[SevenNet-l3i5 (machine-learned potential)] Pt3SO3 (R-3c) (remark: doubtful: the cell and its end members may not have kept one structure): alloy formation enthalpy from the Pm-3n parent compounds Pt3O4 and Pt3S4 = 48.46 meV atom⁻¹